Formula; Symmetry; Theory; Remark; Result
InRu4Zr5; P4/mmm, No. 123; r2SCAN meta-GGA; -; "unit-cell edge length a 3.244 Å; lattice constant c 17.39 Å; ρ 8.851 g/cm3; ⟨d_NN⟩ 2.845 Å; shortest Zr nearest-neighbour distance 2.805 Å; longest Zr–neighbour distance in the first coordination sphere 3.264 Å"
Al4NP2Sb; Ima2, No. 46; DFT (PBEsol); -; average volume per atom 19 A^3/atom
BaCdO8S2; R-3, No. 148; MS-PBEl; doubtful; directionally averaged hole effective mass (harmonic mean) 3.708 m_e
AlGa2N2P; P3m1, No. 156; TM; doubtful: the cell isn't fully relaxed; calculated band gap 0.0 eV